Computed values

According to r2SCAN+U+rVV10, MoI2 [Cmce] has a calculated electronic band gap of 2.1 eV.

At the HSE06+D3 level, cotunnite-type CaH2 [Pnma] shows a calculated electronic band gap of 4.1 eV.